First-principles data

formula, symmetry, functional, elastic constant C44 [GPa], Poisson's ratio (Hill average)
Na₂AlGaTe₄, No. 121, SevenNet-l3i5+D3(BJ) (machine-learned potential), 12.40, 0.324